{"formula": "C on O's site with added H near the interface of amorphous Al2O3 on amorphous In3GaZn2O8", "case": "0.3 Å into the amorphous Al2O3 from interface 1", "xc": "HISS", "remark": "one site in one model; shallow levels aren't counted; the passivant doesn't stay bonded at the defect; includes a wider rearrangement of the stack", "stable defect charge at E_F − E_V = 0, with E_V that of a-In₃GaZn₂O₈ [e]": 7, "most stable charge state when E_F lies at the CBM of a-In₃GaZn₂O₈ [e]": 5}